Formula & Symmetry & Functional & Remark & Wavenumber of the lowest-lying optical phonon at the Brillouin zone centre (negative if imaginary) [cm^-1] \\
\hline
tantalum niobium sulfide (TaNbS$_{5}$) & Immm & MACE-MPA-0 (machine-learned potential) & - & -138.8 \\
Ni$_{3}$Ir$_{3}$Ge$_{2}$Si$_{2}$ & Cm & PET-OMat-S (machine-learned potential) & - & 51.67 \\
lanthanum yttrium aluminum oxide (LaYAl$_{2}$O$_{6}$) & P$\bar{3}$m1 & MACE-MPA-0 (machine-learned potential) & - & 98.59 \\
Nb-Ru compound Nb$_{7}$Ru & I4/mmm & DFT (PBEsol) & - & 127.5 \\
MnIr2Zn & P4/mmm & DFT (PBEsol) & not the ground state & 103.2 \\
BaMgAuSi2 & I-4m2 & MACE-MPA-0 (machine-learned potential) & - & 56.59 \\
CsMg4PAs2 & P4/mmm & r2SCAN meta-GGA & - & 44.47 \\
NaTbO2 & R-3m & MACE-MPA-0 (machine-learned potential) & - & 118.8 \\